## Ru(CO)4* dissociation into Ru(CO)3* and CO* on O-precovered Ru(0001) (7.9 O/nm²), surface cell area 1.02 nm²
RPBE//rev-vdW-DF2 results
remark: the clean surface's value is doubtful
change in transition-state energy from the clean surface, with both energies relative to the gas: 1.46 eV

## reaction MoH2Cp2* → MoH2(Cp)* + (Cp)* on Mo(110) precovered with 4.6 NH per nm², surface cell area 1.75 nm²
rev-vdW-DF2 results
remark: this method missed its lab check on clean surfaces' barriers; the clean surface was searched harder than the layer; the clean surface's value is doubtful
change in transition-state energy from the clean surface, with both energies relative to the gas: 0.72 eV

## reaction Rh(acac)(cod)* → Rh(cyclo[CH2CH2CHCHCH2CHCHCH])(acac)* + H* on Rh(111) precovered with 2.5 CH3 per nm², 1.57 nm² cell, acac: acetylacetonate, cod: 1,5-cyclooctadiene
optB88-vdW//rev-vdW-DF2 results
remark: the same calculation in rev-vdW-DF2 missed its lab check on clean surfaces' barriers; the search may have missed a lower arrangement of the layer
change in transition-state energy from the clean surface, with both energies relative to the gas: -0.22 eV